PBEsol run on cesium mercury indium chloride CsHgInCl6 (space group P312), (11-20) facet, 13.5 Å film finished: E_vac − E_VBM = 7.28 eV
r2SCAN+rVV10 run on scandium gallium aluminum nitride Sc2Ga3AlN6 (space group Cmmm), (010) facet, 6.4 Å film finished: E_vac − E_VBM = 3.89 eV
LDA run on scandium aluminum germanide ScAlGe (space group C2/m) (remark: doubtful: it includes the strain energy of another functional's geometry) finished: E_f = -0.60 eV atom⁻¹
r2SCAN run on dimagnesium silicate (Mg2SiO4) (space group Cmc21), Rh dopant on a Si site, 1 in 6 finished: substitutional energy = 6.15 eV